Computed values

## baddeleyite-type HfO2, missing hafnium atom complexed with tungsten incorporated on the hafnium sublattice, total spin moment of 0 μB in the -2 charge state and 1 μB in the -3 charge state
r2SCAN meta-GGA results
remark: such values missed their lab check
Franck–Condon relaxation energy in charge state -2 after a vertical transition from charge state -3: 0.90 eV
Huang–Rhys factor S for relaxation in charge state -2 from the geometry of charge state -3: 19
effective vibrational energy ħΩ of the charge -2 state along the -2/-3 configuration coordinate: 40 meV
Franck–Condon relaxation energy in charge state -3 after a vertical transition from charge state -2: 0.87 eV
Huang–Rhys factor S for relaxation in charge state -3 from the geometry of charge state -2: 18
effective vibrational energy ħΩ of the charge -3 state along the -2/-3 configuration coordinate: 39 meV

## monoclinic ZrO2, titanium incorporated on the zirconium sublattice, total spin moment of 0 μB in the 0 charge state and 1 μB in the -1 charge state
HISS results
remark: such values missed their lab check
Franck–Condon relaxation energy in charge state 0 after a vertical transition from charge state -1: 1.12 eV
Huang–Rhys factor S for relaxation in charge state 0 from the geometry of charge state -1: 18
effective vibrational energy ħΩ of the charge 0 state along the 0/-1 configuration coordinate: 57 meV
Franck–Condon relaxation energy in charge state -1 after a vertical transition from charge state 0: 1.20 eV
Huang–Rhys factor S for relaxation in charge state -1 from the geometry of charge state 0: 20
effective vibrational energy ħΩ of the charge -1 state along the 0/-1 configuration coordinate: 54 meV

## corundum (Al2O3), silicon incorporated on the aluminum sublattice, total spin moment of 0 μB in the -1 charge state and 1 μB in the -2 charge state
DD-r²SCAN results
remark: it has rearranged away from the named sites; such values missed their lab check
Franck–Condon relaxation energy in charge state -1 after a vertical transition from charge state -2: 2.48 eV
Huang–Rhys factor S for relaxation in charge state -1 from the geometry of charge state -2: 53
effective vibrational energy ħΩ of the charge -1 state along the -1/-2 configuration coordinate: 43 meV
effective vibrational energy ħΩ of the charge -2 state along the -1/-2 configuration coordinate: 41 meV
emission linewidth at 0 K for hole capture by the -2 charge state: 0.68 eV

## hexagonal GaN, missing nitrogen atom complexed with magnesium incorporated on the gallium sublattice, total spin moment of 1 μB in the +1 charge state and 0 μB in the 0 charge state
HSE06 hybrid DFT results
remark: one charge is never the lowest (negative U); such values missed their lab check
Franck–Condon relaxation energy in charge state +1 after a vertical transition from charge state 0: 0.84 eV
Huang–Rhys factor S for relaxation in charge state +1 from the geometry of charge state 0: 35
effective vibrational energy ħΩ of the charge +1 state along the +1/0 configuration coordinate: 21 meV
Franck–Condon relaxation energy in charge state 0 after a vertical transition from charge state +1: 0.96 eV
Huang–Rhys factor S for relaxation in charge state 0 from the geometry of charge state +1: 35
effective vibrational energy ħΩ of the charge 0 state along the +1/0 configuration coordinate: 25 meV

## 2H-AlN, aluminum-on-nitrogen antisite defect, total spin moment of 0 μB in the +4 charge state and 1 μB in the +3 charge state
DD-r²SCAN results
remark: the same atoms are lower as another defect; one charge is never the lowest (negative U); an unsure charge correction; such values missed their lab check
Franck–Condon relaxation energy in charge state +4 after a vertical transition from charge state +3: 1.53 eV
Franck–Condon relaxation energy in charge state +3 after a vertical transition from charge state +4: 1.20 eV

## C (space group Fd-3m), Mn on C's site, net spin 1 μB at charge 0 and 0 μB at charge -1
r2SCAN meta-GGA results
remark: such values missed their lab check
Franck–Condon relaxation energy in charge state 0 after a vertical transition from charge state -1: 0.04 eV
Huang–Rhys factor S for relaxation in charge state 0 from the geometry of charge state -1: 0.36
effective vibrational energy ħΩ of the charge 0 state along the 0/-1 configuration coordinate: 98 meV
Franck–Condon relaxation energy in charge state -1 after a vertical transition from charge state 0: 0.04 eV
Huang–Rhys factor S for relaxation in charge state -1 from the geometry of charge state 0: 0.36
effective vibrational energy ħΩ of the charge -1 state along the 0/-1 configuration coordinate: 100 meV

## α-quartz SiO2, oxygen divacancy, total magnetization (μB): 1 for q = +1, 0 for q = 0, metastable minimum for q = +1
r2SCAN meta-GGA results
remark: one charge is never the lowest (negative U); from an extrapolated curve; such values missed their lab check
Franck–Condon relaxation energy in charge state +1 after a vertical transition from charge state 0: 1.64 eV
Huang–Rhys factor S for relaxation in charge state +1 from the geometry of charge state 0: 37

## cubic In2O3, missing indium atom complexed with magnesium incorporated on the indium sublattice, on In bonded to 6 O at 2.18 Å on average and In bonded to 6 O at 2.19 Å on average, magnetization 2 μB per cell at charge 0 and 1 μB per cell at charge -1
DD-r²SCAN results
remark: from an extrapolated curve; such values missed their lab check
Franck–Condon relaxation energy in charge state -1 after a vertical transition from charge state 0: 1.96 eV

## diamond cubic Si, oxygen at an interstitial site complexed with a substitutional gold impurity, total spin moment of 0 μB in the +1 charge state and 1 μB in the 0 charge state
DD-r²SCAN results
remark: such values missed their lab check
Franck–Condon relaxation energy in charge state +1 after a vertical transition from charge state 0: 0.09 eV
Huang–Rhys factor S for relaxation in charge state +1 from the geometry of charge state 0: 4.3
effective vibrational energy ħΩ of the charge +1 state along the +1/0 configuration coordinate: 20 meV
Franck–Condon relaxation energy in charge state 0 after a vertical transition from charge state +1: 0.09 eV
Huang–Rhys factor S for relaxation in charge state 0 from the geometry of charge state +1: 4.5
effective vibrational energy ħΩ of the charge 0 state along the +1/0 configuration coordinate: 20 meV

## cubic Y2O3, cobalt incorporated on the yttrium sublattice, 6-fold O-coordinated Y site, mean distance 2.28 Å, total magnetic moment 5 μB for q = +3 and 6 μB for q = +2
HISS results
remark: the same atoms are lower as another defect; may be a broken-symmetry spin state; the spin is unsure; a lower electronic state was found; such values missed their lab check
Franck–Condon relaxation energy in charge state +3 after a vertical transition from charge state +2: 1.36 eV
Huang–Rhys factor S for relaxation in charge state +3 from the geometry of charge state +2: 37
effective vibrational energy ħΩ of the charge +3 state along the +3/+2 configuration coordinate: 33 meV
Franck–Condon relaxation energy in charge state +2 after a vertical transition from charge state +3: 1.42 eV
Huang–Rhys factor S for relaxation in charge state +2 from the geometry of charge state +3: 37
effective vibrational energy ħΩ of the charge +2 state along the +3/+2 configuration coordinate: 34 meV

## B1 MgO, tin incorporated on the magnesium sublattice, total spin moment of 0 μB in the +2 charge state and 1 μB in the +1 charge state
r2SCAN meta-GGA results
remark: one charge is never the lowest (negative U); such values missed their lab check
Franck–Condon relaxation energy in charge state +2 after a vertical transition from charge state +1: 1.60 eV
Huang–Rhys factor S for relaxation in charge state +2 from the geometry of charge state +1: 19
effective vibrational energy ħΩ of the charge +2 state along the +2/+1 configuration coordinate: 80 meV
effective vibrational energy ħΩ of the charge +1 state along the +2/+1 configuration coordinate: 74 meV
emission linewidth at 0 K for hole capture by the +1 charge state: 0.82 eV

## monoclinic Ga2O3, hydrogen at an interstitial site complexed with lithium incorporated on the gallium sublattice, 4-fold O-coordinated Ga site, mean distance 1.84 Å, total magnetic moment 2 μB for q = +1 and 1 μB for q = 0
HISS results
remark: such values missed their lab check
Franck–Condon relaxation energy in charge state +1 after a vertical transition from charge state 0: 1.37 eV
Huang–Rhys factor S for relaxation in charge state +1 from the geometry of charge state 0: 32
effective vibrational energy ħΩ of the charge +1 state along the +1/0 configuration coordinate: 38 meV
Franck–Condon relaxation energy in charge state 0 after a vertical transition from charge state +1: 1.52 eV
Huang–Rhys factor S for relaxation in charge state 0 from the geometry of charge state +1: 32
effective vibrational energy ħΩ of the charge 0 state along the +1/0 configuration coordinate: 44 meV

## 4H-SiC, carbon self-interstitial complexed with phosphorus incorporated on the carbon sublattice, h configuration on the C sublattice, M(q = +1) = 0 μ_B, M(q = 0) = 1 μ_B
DD-r²SCAN results
remark: may be a broken-symmetry spin state; it has rearranged away from the named sites; such values missed their lab check
Franck–Condon relaxation energy in charge state +1 after a vertical transition from charge state 0: 1.37 eV
Huang–Rhys factor S for relaxation in charge state +1 from the geometry of charge state 0: 32
effective vibrational energy ħΩ of the charge +1 state along the +1/0 configuration coordinate: 41 meV
Franck–Condon relaxation energy in charge state 0 after a vertical transition from charge state +1: 0.58 eV
Huang–Rhys factor S for relaxation in charge state 0 from the geometry of charge state +1: 10
effective vibrational energy ħΩ of the charge 0 state along the +1/0 configuration coordinate: 52 meV

## hexagonal La2O3 (space group P-3m1), cobalt incorporated on the lanthanum sublattice, total magnetization (μB): 3 for q = -1, 2 for q = -2, metastable minimum for q = -2
HISS results
remark: it has rearranged away from the named sites; such values missed their lab check
Franck–Condon relaxation energy in charge state -1 after a vertical transition from charge state -2: 1.79 eV